Relaxed structures from a DFT study of HI adsorbed on Ir(111) precovered with 7.8 Cl per nm²

They can include metastable forms and reference structures, such as a clean host or a free molecule. Learned potentials proposed many of the starting structures, and made any amorphous part.

A slab (Cl8HIIr96), relaxed in rev-vdW-DF2 with the first 64 atoms held:
106
Lattice="10.9144 0 0 -5.4572 9.4522 0 0 0 30" pbc="T T F"
Ir 1.364 0.788 6
Ir 4.093 0.788 6
Ir 6.822 0.788 6
Ir 9.55 0.788 6
Ir 0 3.151 6
Ir 2.729 3.151 6
Ir 5.457 3.151 6
Ir 8.186 3.151 6
Ir -1.364 5.514 6
Ir 1.364 5.514 6
Ir 4.093 5.514 6
Ir 6.822 5.514 6
Ir -2.729 7.877 6
Ir 0 7.877 6
Ir 2.729 7.877 6
Ir 5.457 7.877 6
Ir 0 0 8.228
Ir 2.729 0 8.228
Ir 5.457 0 8.228
Ir 8.186 0 8.228
Ir -1.364 2.363 8.228
Ir 1.364 2.363 8.228
Ir 4.093 2.363 8.228
Ir 6.822 2.363 8.228
Ir -2.729 4.726 8.228
Ir 0 4.726 8.228
Ir 2.729 4.726 8.228
Ir 5.457 4.726 8.228
Ir -4.093 7.089 8.228
Ir -1.364 7.089 8.228
Ir 1.364 7.089 8.228
Ir 4.093 7.089 8.228
Ir 0 1.575 10.456
Ir 2.729 1.575 10.456
Ir 5.457 1.575 10.456
Ir 8.186 1.575 10.456
Ir -1.364 3.938 10.456
Ir 1.364 3.938 10.456
Ir 4.093 3.938 10.456
Ir 6.822 3.938 10.456
Ir -2.729 6.301 10.456
Ir 0 6.301 10.456
Ir 2.729 6.301 10.456
Ir 5.457 6.301 10.456
Ir -4.093 8.665 10.456
Ir -1.364 8.665 10.456
Ir 1.364 8.665 10.456
Ir 4.093 8.665 10.456
Ir 1.364 0.788 12.684
Ir 4.093 0.788 12.684
Ir 6.822 0.788 12.684
Ir 9.55 0.788 12.684
Ir 0 3.151 12.684
Ir 2.729 3.151 12.684
Ir 5.457 3.151 12.684
Ir 8.186 3.151 12.684
Ir -1.364 5.514 12.684
Ir 1.364 5.514 12.684
Ir 4.093 5.514 12.684
Ir 6.822 5.514 12.684
Ir -2.729 7.877 12.684
Ir 0 7.877 12.684
Ir 2.729 7.877 12.684
Ir 5.457 7.877 12.684
Ir 2.736 0.014 14.908
Ir 8.193 0.014 14.909
Ir -1.352 2.353 14.899
Ir 1.358 2.352 14.898
Ir 4.105 2.354 14.898
Ir 6.816 2.352 14.899
Ir -2.721 4.739 14.908
Ir 2.736 4.739 14.907
Ir -1.352 7.08 14.899
Ir 1.358 7.078 14.898
Ir 4.106 7.079 14.899
Ir 6.815 7.078 14.899
Ir 0.004 4.708 14.954
Ir 5.462 4.707 14.954
Ir 0.005 9.433 14.954
Ir 5.462 9.433 14.953
Ir 2.738 1.55 17.061
Ir 5.469 1.548 17.147
Ir 8.194 1.548 17.065
Ir 0.013 1.55 17.142
Ir -1.338 3.936 17.079
Ir 1.356 3.937 17.075
Ir 4.119 3.936 17.079
Ir 6.813 3.935 17.076
Ir -2.719 6.275 17.062
Ir 0.011 6.276 17.147
Ir 2.738 6.276 17.062
Ir 5.47 6.274 17.146
Ir -4.101 8.662 17.076
Ir -1.338 8.663 17.079
Ir 1.356 8.662 17.078
Ir 4.121 8.662 17.08
Cl 2.728 3.19 18.98
Cl 8.192 3.179 18.983
Cl -2.721 7.908 18.98
Cl 2.74 7.876 18.973
Cl 0.011 1.325 19.451
Cl 5.415 1.356 19.479
Cl 5.47 6.049 19.46
Cl 0.006 6.057 19.461
H 7.136 0.781 20.961
I 8.193 0.356 22.142

A slab (Cl8HIIr96), relaxed in rev-vdW-DF2 with the first 64 atoms held:
106
Lattice="10.9144 0 0 -5.4572 9.4522 0 0 0 30" pbc="T T F"
Ir 1.364 0.788 6
Ir 4.093 0.788 6
Ir 6.822 0.788 6
Ir 9.55 0.788 6
Ir 0 3.151 6
Ir 2.729 3.151 6
Ir 5.457 3.151 6
Ir 8.186 3.151 6
Ir -1.364 5.514 6
Ir 1.364 5.514 6
Ir 4.093 5.514 6
Ir 6.822 5.514 6
Ir -2.729 7.877 6
Ir 0 7.877 6
Ir 2.729 7.877 6
Ir 5.457 7.877 6
Ir 0 0 8.228
Ir 2.729 0 8.228
Ir 5.457 0 8.228
Ir 8.186 0 8.228
Ir -1.364 2.363 8.228
Ir 1.364 2.363 8.228
Ir 4.093 2.363 8.228
Ir 6.822 2.363 8.228
Ir -2.729 4.726 8.228
Ir 0 4.726 8.228
Ir 2.729 4.726 8.228
Ir 5.457 4.726 8.228
Ir -4.093 7.089 8.228
Ir -1.364 7.089 8.228
Ir 1.364 7.089 8.228
Ir 4.093 7.089 8.228
Ir 0 1.575 10.456
Ir 2.729 1.575 10.456
Ir 5.457 1.575 10.456
Ir 8.186 1.575 10.456
Ir -1.364 3.938 10.456
Ir 1.364 3.938 10.456
Ir 4.093 3.938 10.456
Ir 6.822 3.938 10.456
Ir -2.729 6.301 10.456
Ir 0 6.301 10.456
Ir 2.729 6.301 10.456
Ir 5.457 6.301 10.456
Ir -4.093 8.665 10.456
Ir -1.364 8.665 10.456
Ir 1.364 8.665 10.456
Ir 4.093 8.665 10.456
Ir 1.364 0.788 12.684
Ir 4.093 0.788 12.684
Ir 6.822 0.788 12.684
Ir 9.55 0.788 12.684
Ir 0 3.151 12.684
Ir 2.729 3.151 12.684
Ir 5.457 3.151 12.684
Ir 8.186 3.151 12.684
Ir -1.364 5.514 12.684
Ir 1.364 5.514 12.684
Ir 4.093 5.514 12.684
Ir 6.822 5.514 12.684
Ir -2.729 7.877 12.684
Ir 0 7.877 12.684
Ir 2.729 7.877 12.684
Ir 5.457 7.877 12.684
Ir 10.902 0.008 14.891
Ir 1.364 2.372 14.936
Ir 4.098 2.369 14.871
Ir 6.837 2.36 14.937
Ir 2.739 4.715 14.931
Ir 5.48 4.735 14.889
Ir -4.084 7.098 14.931
Ir -1.364 7.078 14.936
Ir 1.368 7.065 14.887
Ir 4.096 7.088 14.853
Ir -2.732 9.445 14.868
Ir 0.012 9.445 14.869
Ir 2.723 9.449 14.93
Ir -1.362 2.363 14.97
Ir -2.714 4.724 14.978
Ir 0.004 4.717 14.982
Ir 5.485 1.547 17.036
Ir 2.749 1.595 17.028
Ir 2.761 6.286 17.041
Ir 5.46 6.325 17.042
Ir 4.077 8.647 17.047
Ir -1.383 8.657 17.028
Ir 8.173 1.543 17.147
Ir 0.006 1.56 17.106
Ir 4.134 3.948 17.075
Ir 6.821 3.948 17.107
Ir 0.02 6.299 17.114
Ir 1.371 8.628 17.071
Ir -4.113 8.68 17.078
Ir -1.361 3.936 17.197
Ir 1.41 3.929 17.155
Ir -2.734 6.329 17.155
Cl 4.103 0.785 18.977
Cl 4.097 7.094 19.045
Cl 0.694 0.477 19.152
Cl 5.536 3.904 19.152
Cl 0.623 7.441 19.165
Cl 1.93 3.946 19.432
Cl -2.993 6.774 19.434
Cl 7.975 1.172 19.461
I -1.43 3.796 19.908
H -0.619 5.215 20.169

A slab (Cl8HIIr96), relaxed in rev-vdW-DF2 with the first 64 atoms held:
106
Lattice="10.9144 0 0 -5.4572 9.4522 0 0 0 30" pbc="T T F"
Ir 1.364 0.788 6
Ir 4.093 0.788 6
Ir 6.822 0.788 6
Ir 9.55 0.788 6
Ir 0 3.151 6
Ir 2.729 3.151 6
Ir 5.457 3.151 6
Ir 8.186 3.151 6
Ir -1.364 5.514 6
Ir 1.364 5.514 6
Ir 4.093 5.514 6
Ir 6.822 5.514 6
Ir -2.729 7.877 6
Ir 0 7.877 6
Ir 2.729 7.877 6
Ir 5.457 7.877 6
Ir 0 0 8.228
Ir 2.729 0 8.228
Ir 5.457 0 8.228
Ir 8.186 0 8.228
Ir -1.364 2.363 8.228
Ir 1.364 2.363 8.228
Ir 4.093 2.363 8.228
Ir 6.822 2.363 8.228
Ir -2.729 4.726 8.228
Ir 0 4.726 8.228
Ir 2.729 4.726 8.228
Ir 5.457 4.726 8.228
Ir -4.093 7.089 8.228
Ir -1.364 7.089 8.228
Ir 1.364 7.089 8.228
Ir 4.093 7.089 8.228
Ir 0 1.575 10.456
Ir 2.729 1.575 10.456
Ir 5.457 1.575 10.456
Ir 8.186 1.575 10.456
Ir -1.364 3.938 10.456
Ir 1.364 3.938 10.456
Ir 4.093 3.938 10.456
Ir 6.822 3.938 10.456
Ir -2.729 6.301 10.456
Ir 0 6.301 10.456
Ir 2.729 6.301 10.456
Ir 5.457 6.301 10.456
Ir -4.093 8.665 10.456
Ir -1.364 8.665 10.456
Ir 1.364 8.665 10.456
Ir 4.093 8.665 10.456
Ir 1.364 0.788 12.684
Ir 4.093 0.788 12.684
Ir 6.822 0.788 12.684
Ir 9.55 0.788 12.684
Ir 0 3.151 12.684
Ir 2.729 3.151 12.684
Ir 5.457 3.151 12.684
Ir 8.186 3.151 12.684
Ir -1.364 5.514 12.684
Ir 1.364 5.514 12.684
Ir 4.093 5.514 12.684
Ir 6.822 5.514 12.684
Ir -2.729 7.877 12.684
Ir 0 7.877 12.684
Ir 2.729 7.877 12.684
Ir 5.457 7.877 12.684
Ir 0.005 0.005 14.947
Ir 2.722 0.002 14.875
Ir 8.192 0.001 14.941
Ir 4.091 2.37 14.879
Ir 6.838 2.354 14.936
Ir 2.734 4.714 14.939
Ir 5.469 4.723 14.875
Ir -4.089 7.084 14.875
Ir -1.355 7.079 14.909
Ir 1.376 7.068 14.885
Ir 4.095 7.093 14.856
Ir 0.015 9.448 14.865
Ir -1.354 2.357 14.987
Ir 1.356 2.368 14.964
Ir -2.717 4.716 14.961
Ir 0.006 4.715 14.978
Ir 5.479 1.552 17.038
Ir 5.462 6.304 17.003
Ir -1.362 8.661 17.001
Ir 2.733 1.58 17.059
Ir 4.126 3.949 17.074
Ir 6.817 3.948 17.096
Ir -2.733 6.301 17.097
Ir 0.023 6.302 17.101
Ir 2.772 6.291 17.055
Ir -4.083 8.633 17.076
Ir 1.37 8.638 17.066
Ir 4.103 8.646 17.08
Ir 0.029 1.544 17.169
Ir 8.17 1.551 17.158
Ir 1.403 3.94 17.164
Ir -1.373 3.957 17.195
Cl 4.071 0.884 18.994
Cl 5.489 4.033 19.142
Cl 3.909 7.282 19.088
Cl -3.382 7.437 19.156
Cl 0.524 7.494 19.16
Cl 0.281 1.144 19.436
Cl 1.84 4.105 19.443
Cl 7.864 1.336 19.467
I -1.62 4.107 19.897
H -0.889 5.583 20.08

A slab (Cl8HIIr96), relaxed in rev-vdW-DF2 with the first 64 atoms held:
106
Lattice="10.9144 0 0 -5.4572 9.4522 0 0 0 30" pbc="T T F"
Ir 1.364 0.788 6
Ir 4.093 0.788 6
Ir 6.822 0.788 6
Ir 9.55 0.788 6
Ir 0 3.151 6
Ir 2.729 3.151 6
Ir 5.457 3.151 6
Ir 8.186 3.151 6
Ir -1.364 5.514 6
Ir 1.364 5.514 6
Ir 4.093 5.514 6
Ir 6.822 5.514 6
Ir -2.729 7.877 6
Ir 0 7.877 6
Ir 2.729 7.877 6
Ir 5.457 7.877 6
Ir 0 0 8.228
Ir 2.729 0 8.228
Ir 5.457 0 8.228
Ir 8.186 0 8.228
Ir -1.364 2.363 8.228
Ir 1.364 2.363 8.228
Ir 4.093 2.363 8.228
Ir 6.822 2.363 8.228
Ir -2.729 4.726 8.228
Ir 0 4.726 8.228
Ir 2.729 4.726 8.228
Ir 5.457 4.726 8.228
Ir -4.093 7.089 8.228
Ir -1.364 7.089 8.228
Ir 1.364 7.089 8.228
Ir 4.093 7.089 8.228
Ir 0 1.575 10.456
Ir 2.729 1.575 10.456
Ir 5.457 1.575 10.456
Ir 8.186 1.575 10.456
Ir -1.364 3.938 10.456
Ir 1.364 3.938 10.456
Ir 4.093 3.938 10.456
Ir 6.822 3.938 10.456
Ir -2.729 6.301 10.456
Ir 0 6.301 10.456
Ir 2.729 6.301 10.456
Ir 5.457 6.301 10.456
Ir -4.093 8.665 10.456
Ir -1.364 8.665 10.456
Ir 1.364 8.665 10.456
Ir 4.093 8.665 10.456
Ir 1.364 0.788 12.684
Ir 4.093 0.788 12.684
Ir 6.822 0.788 12.684
Ir 9.55 0.788 12.684
Ir 0 3.151 12.684
Ir 2.729 3.151 12.684
Ir 5.457 3.151 12.684
Ir 8.186 3.151 12.684
Ir -1.364 5.514 12.684
Ir 1.364 5.514 12.684
Ir 4.093 5.514 12.684
Ir 6.822 5.514 12.684
Ir -2.729 7.877 12.684
Ir 0 7.877 12.684
Ir 2.729 7.877 12.684
Ir 5.457 7.877 12.684
Ir 2.735 0.013 14.908
Ir 8.193 0.012 14.909
Ir -1.352 2.352 14.898
Ir 1.358 2.351 14.898
Ir 4.106 2.352 14.899
Ir 6.816 2.35 14.899
Ir -2.722 4.739 14.908
Ir 2.736 4.738 14.907
Ir -1.352 7.078 14.899
Ir 1.358 7.077 14.899
Ir 4.105 7.079 14.899
Ir 6.815 7.077 14.899
Ir 0.005 4.706 14.953
Ir 5.462 4.705 14.953
Ir 0.004 9.432 14.953
Ir 5.462 9.432 14.953
Ir 0.013 1.549 17.142
Ir 2.738 1.548 17.063
Ir 5.469 1.546 17.146
Ir 8.195 1.547 17.064
Ir -1.338 3.934 17.079
Ir 1.356 3.935 17.075
Ir 4.119 3.934 17.079
Ir 6.813 3.933 17.075
Ir -2.72 6.273 17.063
Ir 0.011 6.273 17.146
Ir 2.738 6.274 17.064
Ir 5.469 6.273 17.146
Ir -4.101 8.66 17.077
Ir -1.338 8.66 17.078
Ir 1.355 8.659 17.075
Ir 4.12 8.66 17.081
Cl 2.736 3.178 18.98
Cl 8.194 3.173 18.98
Cl -2.722 7.906 18.983
Cl 2.727 7.896 18.977
Cl 0.01 1.323 19.451
Cl 5.466 1.318 19.459
Cl 0.006 6.048 19.459
Cl 5.477 6.02 19.472
H 5.016 7.732 21.148
I 4.391 8.623 22.373

A slab (Cl8Ir96), relaxed in rev-vdW-DF2 with the first 64 atoms held:
104
Lattice="10.9144 0 0 -5.4572 9.4522 0 0 0 30" pbc="T T F"
Ir 1.364 0.788 6
Ir 4.093 0.788 6
Ir 6.822 0.788 6
Ir 9.55 0.788 6
Ir 0 3.151 6
Ir 2.729 3.151 6
Ir 5.457 3.151 6
Ir 8.186 3.151 6
Ir -1.364 5.514 6
Ir 1.364 5.514 6
Ir 4.093 5.514 6
Ir 6.822 5.514 6
Ir -2.729 7.877 6
Ir 0 7.877 6
Ir 2.729 7.877 6
Ir 5.457 7.877 6
Ir 0 0 8.228
Ir 2.729 0 8.228
Ir 5.457 0 8.228
Ir 8.186 0 8.228
Ir -1.364 2.363 8.228
Ir 1.364 2.363 8.228
Ir 4.093 2.363 8.228
Ir 6.822 2.363 8.228
Ir -2.729 4.726 8.228
Ir 0 4.726 8.228
Ir 2.729 4.726 8.228
Ir 5.457 4.726 8.228
Ir -4.093 7.089 8.228
Ir -1.364 7.089 8.228
Ir 1.364 7.089 8.228
Ir 4.093 7.089 8.228
Ir 0 1.575 10.456
Ir 2.729 1.575 10.456
Ir 5.457 1.575 10.456
Ir 8.186 1.575 10.456
Ir -1.364 3.938 10.456
Ir 1.364 3.938 10.456
Ir 4.093 3.938 10.456
Ir 6.822 3.938 10.456
Ir -2.729 6.301 10.456
Ir 0 6.301 10.456
Ir 2.729 6.301 10.456
Ir 5.457 6.301 10.456
Ir -4.093 8.665 10.456
Ir -1.364 8.665 10.456
Ir 1.364 8.665 10.456
Ir 4.093 8.665 10.456
Ir 1.364 0.788 12.684
Ir 4.093 0.788 12.684
Ir 6.822 0.788 12.684
Ir 9.55 0.788 12.684
Ir 0 3.151 12.684
Ir 2.729 3.151 12.684
Ir 5.457 3.151 12.684
Ir 8.186 3.151 12.684
Ir -1.364 5.514 12.684
Ir 1.364 5.514 12.684
Ir 4.093 5.514 12.684
Ir 6.822 5.514 12.684
Ir -2.729 7.877 12.684
Ir 0 7.877 12.684
Ir 2.729 7.877 12.684
Ir 5.457 7.877 12.684
Ir 2.729 0.002 14.912
Ir 5.469 0.006 14.871
Ir 8.187 0.007 14.944
Ir 4.084 2.378 14.892
Ir 6.826 2.358 14.944
Ir -2.725 4.721 14.931
Ir 0.015 4.724 14.939
Ir 2.728 4.727 14.948
Ir 5.461 4.721 14.86
Ir -1.362 7.078 14.882
Ir 1.38 7.08 14.88
Ir 4.1 7.095 14.875
Ir 6.818 7.091 14.876
Ir 0.007 0.001 14.963
Ir 9.56 2.341 14.956
Ir 1.362 2.362 14.971
Ir 5.472 6.291 17.008
Ir -1.358 8.652 17.005
Ir 1.364 8.675 17.044
Ir 2.75 1.581 17.094
Ir 5.448 1.576 17.081
Ir -1.366 3.95 17.079
Ir 6.84 3.947 17.089
Ir 4.113 3.964 17.068
Ir -2.725 6.276 17.105
Ir 0.001 6.267 17.081
Ir 2.763 6.304 17.083
Ir -4.079 8.629 17.095
Ir 4.106 8.643 17.102
Ir 0.018 1.556 17.172
Ir 8.175 1.577 17.166
Ir 1.367 3.954 17.161
Cl 0.084 7.802 18.994
Cl 4.042 1.408 19.131
Cl 5.505 4.439 19.086
Cl -3.391 7.451 19.147
Cl 3.516 7.46 19.139
Cl 0.218 1.221 19.44
Cl 7.883 1.583 19.453
Cl 1.466 4.248 19.451
